compound  space group  functional  result
C11H13N2O5PZn  P21  r2SCAN+rVV10  average partial charge on nitrogen by Bader partitioning -1.25 e; average partial charge on hydrogen by Bader partitioning 0.15 e; average partial charge on zinc by Bader partitioning 1.39 e; average partial charge on carbon by Bader partitioning 0.24 e; average partial charge on phosphorus by Bader partitioning 3.67 e; average partial charge on oxygen by Bader partitioning -1.42 e
Ca2Rh5AgSi2  P4/mbm  DFT-r2SCAN  average partial charge on calcium by Bader partitioning 1.35 e; average partial charge on rhodium by Bader partitioning -0.87 e; average partial charge on silver by Bader partitioning -0.16 e; average partial charge on silicon by Bader partitioning 0.90 e
AuCuMnRh  I-4m2  DFT-r2SCAN  average partial charge on manganese by Bader partitioning 0.95 e; average partial charge on rhodium by Bader partitioning -0.44 e; average partial charge on copper by Bader partitioning 0.18 e; average partial charge on gold by Bader partitioning -0.69 e
C30H18CuN2O8Re2S10  P-1  r2SCAN+rVV10  average partial charge on sulfur by Bader partitioning 0.32 e
GdZn  Pm-3m  DFT-r2SCAN  average partial charge on gadolinium by Bader partitioning 1.19 e; average partial charge on zinc by Bader partitioning -1.19 e
Cl3InK  P-3  r2SCAN+rVV10  average partial charge on potassium by Bader partitioning 0.87 e; average partial charge on indium by Bader partitioning 1.21 e; average partial charge on chlorine by Bader partitioning -0.70 e
MoO3  P6_3  DFT-r2SCAN  average partial charge on molybdenum by Bader partitioning 2.84 e; average partial charge on oxygen by Bader partitioning -0.95 e
KZrPS5  C2/m  r2SCAN+rVV10  average partial charge on potassium by Bader partitioning 0.86 e; average partial charge on zirconium by Bader partitioning 2.16 e; average partial charge on phosphorus by Bader partitioning 1.63 e; average partial charge on sulfur by Bader partitioning -0.93 e
GaNSnY4  Cmcm  DFT-r2SCAN  average partial charge on yttrium by Bader partitioning 1.63 e; average partial charge on gallium by Bader partitioning -2.27 e; average partial charge on tin by Bader partitioning -2.24 e; average partial charge on nitrogen by Bader partitioning -2.01 e
ZrFeAl4  Pmma  DFT-r2SCAN  average partial charge on zirconium by Bader partitioning 1.28 e; average partial charge on iron by Bader partitioning -4.47 e; average partial charge on aluminum by Bader partitioning 0.80 e
AsFO  P2_1/c  r2SCAN+rVV10  average partial charge on arsenic by Bader partitioning 1.93 e; average partial charge on oxygen by Bader partitioning -1.21 e; average partial charge on fluorine by Bader partitioning -0.72 e
CaRu2Si2Y  P4mm  DFT-r2SCAN  average partial charge on calcium by Bader partitioning 1.34 e; average partial charge on yttrium by Bader partitioning 1.62 e; average partial charge on ruthenium by Bader partitioning -1.10 e; average partial charge on silicon by Bader partitioning -0.38 e